Relaxed structures from a DFT study of the reaction SiH3N(CH3)2* → N(CH3)2* + SiH3* on Ni-terminated δ-Ni2Si(100) (axes b < a < c) precovered with 3.8 N(CH3)2 per nm²

They can include metastable forms and reference structures, such as a clean host or a free molecule. Learned potentials proposed many of the starting structures, and made any amorphous part.

A slab (C8H24N4Ni48Si24), relaxed in rev-vdW-DF2 with the first 32 atoms held:
108
Lattice="10.2355 0 0 -0.551 10.2207 0 0 0 25" pbc="T T F"
Ni 0.311 1.679 6
Ni 7.85 4.234 6
Ni 5.154 6.789 6
Ni 2.457 9.344 6
Ni 4.737 0.949 6.646
Ni 2.041 3.504 6.646
Ni 9.58 6.059 6.646
Ni 6.883 8.614 6.646
Si 9.008 0.055 6.872
Si 6.311 2.61 6.872
Si 3.615 5.165 6.872
Si 0.918 7.72 6.872
Si 2.542 1.332 7.232
Si -0.155 3.887 7.232
Si 7.384 6.443 7.232
Si 4.687 8.998 7.232
Ni 8.507 2.226 7.459
Ni 5.81 4.782 7.459
Ni 3.114 7.337 7.459
Ni 0.417 9.892 7.459
Ni 6.777 0.401 8.104
Ni 4.081 2.956 8.104
Ni 1.384 5.511 8.104
Ni 8.923 8.067 8.104
Ni 0.762 2.154 8.508
Ni 8.3 4.709 8.508
Ni 5.604 7.264 8.508
Ni 2.907 9.819 8.508
Ni 9.268 0.329 9.154
Ni 6.571 2.884 9.154
Ni 3.874 5.439 9.154
Ni 1.178 7.994 9.154
Si 5.004 1.222 9.314
Si 2.303 3.782 9.3
Si 9.826 6.335 9.324
Si 7.141 8.877 9.338
Si 8.721 2.469 9.784
Si 6.029 5.011 9.785
Si 3.346 7.564 9.788
Si 0.655 10.143 9.768
Ni 2.798 1.597 9.875
Ni 0.08 4.136 9.879
Ni 7.614 6.687 9.946
Ni 4.919 9.241 9.902
Ni 9.344 8.514 10.512
Ni 7.183 0.803 10.593
Ni 1.768 5.938 10.587
Ni 4.521 3.416 10.653
Ni 0.345 1.72 11.038
Ni 7.867 4.322 11.024
Ni 5.237 6.8 11.034
Ni 2.488 9.378 11.048
Ni 4.73 0.924 11.535
Ni 2.023 3.492 11.516
Ni 9.578 6.034 11.569
Ni 6.849 8.599 11.589
Si 2.507 1.299 12.136
Si 8.94 0.023 12.166
Ni 8.47 2.239 12.177
Si 6.215 2.52 12.202
Si -0.157 3.876 12.171
Si 3.535 5.064 12.197
Ni 3.128 7.297 12.188
Si 0.896 7.669 12.156
Si 4.675 8.992 12.214
Ni 0.39 9.878 12.228
Si 7.406 6.454 12.324
Ni 5.76 4.713 12.395
Ni 8.954 8.094 12.83
Ni 1.349 5.49 13.032
Ni 6.765 0.373 13.06
Ni 3.941 2.815 13.06
N 6.752 5.711 13.887
H 8.293 4.27 14.12
H 5.235 7.169 14.152
C 7.714 4.976 14.728
H 2.051 1.158 14.792
N 3.699 2.48 14.833
N 1.274 5.471 14.849
C 5.948 6.591 14.751
N 6.924 0.39 14.882
H 8.575 1.699 14.86
H 0.608 3.482 15.024
H 1.915 7.468 15.057
H 8.412 5.681 15.216
H 5.142 3.915 15.298
H 6.609 7.285 15.299
H 4.777 9.305 15.305
C 2.89 1.448 15.444
H 7.176 4.41 15.505
H 5.383 5.989 15.482
C 7.996 1.084 15.563
H 3.48 0.532 15.65
C 0.902 4.333 15.652
C 1.698 6.584 15.671
C 4.568 3.122 15.789
C 5.58 9.851 15.817
H 8.692 0.369 16.053
H 5.284 2.407 16.246
H 2.614 6.325 16.246
H 1.745 4.012 16.297
H 0.062 4.583 16.336
H 7.597 1.744 16.364
H 2.477 1.792 16.414
H 0.918 6.848 16.416
H 6.203 9.124 16.382
H 5.672 0.292 16.581
H 3.984 3.568 16.623
